DFT results

| crystal | symmetry | system | method | remark | result |
|---|---|---|---|---|---|
| ThCo2Si2(100) slab | I4/mmm | 4.0 Å thick film | DFT-PBEsol | - | surface formation energy 2.05 J m-2 |
| Cd3Zn2S3Se2 | R3m | (11-20) surface, 6.1 Å film | AM05 | - | ionization energy 5.80 eV |
| Sn4As3(10-11) slab | R-3m | 10.6 Å thick film | DFT-PBEsol | - | average nearest-neighbour interatomic distance 2.741 angstrom; separation of the film's two opposite outermost atomic planes 9.839 angstrom; minimum nearest-neighbour distance 2.690 angstrom |
| Ga5AlN3P3 | P3m1 | C_{N} (next to 3 Al and 1 Ga), substituted fraction x = 1/9 | revPBE | doubtful: it includes the strain energy of another functional's geometry | substitutional energy 1.69 eV |